Computed values

HSE06 run on ZrSiO4 (space group I41/amd), F on O's site next to a vacancy of Si, charge 0, spin 1/2, about Cs symmetry, nucleus: F with 2 Zr at 2.04 to 2.24 Å, part of the defect, 2.65 Å from the atom with the most spin (remark: in a test radical the isotropic part was over 25% off the all-electron value) finished: smallest-magnitude principal value of the ¹⁹F hyperfine tensor = -3.03 MHz, principal fluorine-19 hyperfine coupling of intermediate magnitude = -7.45 MHz, largest-magnitude principal value of the ¹⁹F hyperfine tensor = -11.6 MHz, core spin-polarization component of the ¹⁹F isotropic HFCC = -0.46 MHz